Calculated properties

Sc2WB6 [R-3m], temperature: 600, bands: hse06, doping: 20
functional: Boltzmann transport at a constant relaxation time (r2SCAN's bands fitted to HSE06's, with spin-orbit coupling)
Seebeck coefficient with 10²⁰ electrons per cm³ at 600 K from the bands alone: -42 μV/K
conductivity mass with 10²⁰ electrons per cm³ at 600 K: 0.15 mₑ
complexity factor with 10²⁰ electrons per cm³ at 600 K: 15.1
Seebeck coefficient with 10²⁰ holes per cm³ at 600 K from the bands alone: -40 μV/K
conductivity mass with 10²⁰ holes per cm³ at 600 K: 0.33 mₑ
complexity factor with 10²⁰ holes per cm³ at 600 K: 2.3

WSi₂ [No. 21]
functional: Boltzmann transport at a constant relaxation time (r2SCAN's bands fitted to HSE06's, with spin-orbit coupling)
Seebeck coefficient with 10²⁰ electrons per cm³ at 600 K from the bands alone: -116 μV/K
conductivity mass with 10²⁰ holes per cm³ at 600 K: 0.55 mₑ
Seebeck coefficient with 10²⁰ holes per cm³ at 600 K from the bands alone: 78 μV/K
ratio of the best axis's peak power factor with electrons at 600 K to the worst axis's at that doping: 216.9
ratio of the best axis's peak power factor with holes at 600 K to the worst axis's at that doping: 1000
complexity factor with 10²⁰ electrons per cm³ at 600 K: 3.3

Sb4Te3Se3 [R3m], temperature: 600, bands: hse06, doping: 20
functional: Boltzmann transport at a constant relaxation time (r2SCAN's bands fitted to HSE06's, with spin-orbit coupling)
Seebeck coefficient with 10²⁰ electrons per cm³ at 600 K from the bands alone: -81 μV/K
conductivity mass with 10²⁰ electrons per cm³ at 600 K: 0.48 mₑ
complexity factor with 10²⁰ electrons per cm³ at 600 K: 0.5
peak power factor with electrons at 600 K for 10 fs: 3.7 μW/(cm K²)
peak power factor with electrons at 600 K for 10 fs along the best axis: 32.4 μW/(cm K²)
ratio of the best axis's peak power factor with electrons at 600 K to the worst axis's at that doping: 1.0